{"compound": "V2FeGaN", "space_group": "P4/mmm", "method": "PET-OMat-S (machine-learned potential)", "remark": "doubtful: the cell is unstable against strain in DFT", "shear modulus (Hill average) [GPa]": 47.08, "Young's modulus (Hill average) [GPa]": 130.3, "elastic constant C11 [GPa]": 325.4, "elastic constant C12 [GPa]": 110.0, "elastic constant C13 [GPa]": 118.7, "elastic constant C33 [GPa]": 339.9}
{"compound": "SrYGa8", "space_group": "C2/m", "method": "MACE-MPA-0 (machine-learned potential)", "remark": "doubtful: it relaxed to a cell whose proportions differ from the given one's by over 8%", "shear modulus (Hill average) [GPa]": 18.19, "Young's modulus (Hill average) [GPa]": 48.28, "Poisson's ratio (Hill average)": 0.327, "longitudinal speed of sound in a polycrystal [km/s]": 3.442, "transverse speed of sound in a polycrystal [km/s]": 1.745, "elastic Debye temperature [K]": 213.1}
{"compound": "TaTi2O6", "space_group": "P-31m", "system": "ordered, space group P-31m, 33% unlike pairs", "method": "MACE-MPA-0 (machine-learned potential)", "shear modulus (Hill average) [GPa]": 57.77, "Young's modulus (Hill average) [GPa]": 150.6, "elastic constant C11 [GPa]": 256.4, "elastic constant C12 [GPa]": 96.73, "elastic constant C13 [GPa]": 72.58, "elastic constant C33 [GPa]": 177.1}
{"compound": "YbCl2", "space_group": "Pnnm", "system": "with the lattice vectors of YbBr2", "method": "MACE-MPA-0 (machine-learned potential)", "remark": "doubtful", "shear modulus (Hill average) [GPa]": 13.71, "Young's modulus (Hill average) [GPa]": 28.75, "Poisson's ratio (Hill average)": 0.048, "longitudinal speed of sound in a polycrystal [km/s]": 2.681, "transverse speed of sound in a polycrystal [km/s]": 1.847, "elastic Debye temperature [K]": 185.5}
{"compound": "RhCo2Pt2Al5", "space_group": "P4/mmm", "method": "hybrid DFT (HSE06)", "remark": "doubtful", "shear modulus (Hill average) [GPa]": 79.85, "Young's modulus (Hill average) [GPa]": 207.2, "elastic constant C11 [GPa]": 225.5, "elastic constant C12 [GPa]": 152.0, "elastic constant C13 [GPa]": 129.8, "elastic constant C33 [GPa]": 263.5}
{"compound": "CsYCdCl6", "space_group": "P312", "method": "DFT (r2SCAN)", "shear modulus (Hill average) [GPa]": 5.48, "Young's modulus (Hill average) [GPa]": 14.69, "elastic constant C11 [GPa]": 29.33, "elastic constant C12 [GPa]": 15.44, "elastic constant C13 [GPa]": 11.56}
{"compound": "CdSbSe2Cl", "space_group": "C2/m", "system": "with the lattice vectors of CdSbS2Cl", "method": "DFT (r2SCAN)", "shear modulus (Hill average) [GPa]": 21.56, "Young's modulus (Hill average) [GPa]": 57.00, "Poisson's ratio (Hill average)": 0.322, "longitudinal speed of sound in a polycrystal [km/s]": 3.747, "transverse speed of sound in a polycrystal [km/s]": 1.921}
{"compound": "YNiIn", "space_group": "Pnma", "method": "PET-OMat-S (machine-learned potential)", "shear modulus (Hill average) [GPa]": 28.85, "Young's modulus (Hill average) [GPa]": 77.79, "energy relative to the P-62m structure [meV/atom]": 17.21, "Poisson's ratio (Hill average)": 0.348, "longitudinal speed of sound in a polycrystal [km/s]": 4.164, "transverse speed of sound in a polycrystal [km/s]": 2.009}
{"compound": "Sr3Hg2P4", "space_group": "C2/m", "method": "DFT (r2SCAN)", "shear modulus (Hill average) [GPa]": 30.56, "Young's modulus (Hill average) [GPa]": 77.22, "Poisson's ratio (Hill average)": 0.263, "longitudinal speed of sound in a polycrystal [km/s]": 4.035, "transverse speed of sound in a polycrystal [km/s]": 2.287, "elastic Debye temperature [K]": 259.4}
{"compound": "YHfSb", "space_group": "P4/nmm", "method": "PET-MAD-S 1.6 (machine-learned potential)", "shear modulus (Hill average) [GPa]": 37.00, "Young's modulus (Hill average) [GPa]": 95.70, "elastic constant C11 [GPa]": 101.8, "elastic constant C12 [GPa]": 73.63, "elastic constant C13 [GPa]": 46.92, "elastic constant C33 [GPa]": 158.5}
{"compound": "LaAlB2O6", "space_group": "R-3", "method": "MACE-MPA-0 (machine-learned potential)", "shear modulus (Hill average) [GPa]": 58.07, "Young's modulus (Hill average) [GPa]": 154.4, "elastic constant C11 [GPa]": 310.3, "elastic constant C12 [GPa]": 112.9, "elastic constant C13 [GPa]": 96.75, "elastic constant C33 [GPa]": 179.2}
{"compound": "SrV2O4", "space_group": "Cmcm", "system": "with the lattice vectors of CaV2O4", "method": "PET-OMat-S (machine-learned potential)", "remark": "doubtful: it relaxed to a cell whose proportions differ from the given one's by over 8%", "shear modulus (Hill average) [GPa]": 71.60, "Young's modulus (Hill average) [GPa]": 191.3, "Poisson's ratio (Hill average)": 0.336, "longitudinal speed of sound in a polycrystal [km/s]": 7.335, "transverse speed of sound in a polycrystal [km/s]": 3.646, "elastic Debye temperature [K]": 545.0}
{"compound": "Sr2ZrAu3Sb4", "space_group": "P-4m2", "method": "MACE-MPA-0 (machine-learned potential)", "shear modulus (Hill average) [GPa]": 13.91, "Young's modulus (Hill average) [GPa]": 38.84, "elastic constant C11 [GPa]": 75.45, "elastic constant C12 [GPa]": 50.55, "elastic constant C13 [GPa]": 54.38, "elastic constant C33 [GPa]": 94.49}
{"compound": "EuOBr", "space_group": "R-3m", "method": "SevenNet-l3i5 (machine-learned potential)", "shear modulus (Hill average) [GPa]": 9.98, "Young's modulus (Hill average) [GPa]": 26.07, "elastic constant C11 [GPa]": 67.37, "elastic constant C12 [GPa]": 23.47, "elastic constant C13 [GPa]": 9.26, "elastic constant C33 [GPa]": 20.79}
{"compound": "IrAgNi2Al4", "space_group": "R-3m", "method": "PET-OMat-S (machine-learned potential)", "shear modulus (Hill average) [GPa]": 57.23, "Young's modulus (Hill average) [GPa]": 152.8, "elastic constant C11 [GPa]": 253.6, "elastic constant C12 [GPa]": 118.5, "elastic constant C13 [GPa]": 98.36, "elastic constant C33 [GPa]": 250.8}
{"compound": "Zn2PtO4", "space_group": "Cmmm", "method": "DFT (PBEsol)", "shear modulus (Hill average) [GPa]": 50.08, "Young's modulus (Hill average) [GPa]": 132.6, "Poisson's ratio (Hill average)": 0.324, "longitudinal speed of sound in a polycrystal [km/s]": 4.872, "transverse speed of sound in a polycrystal [km/s]": 2.487}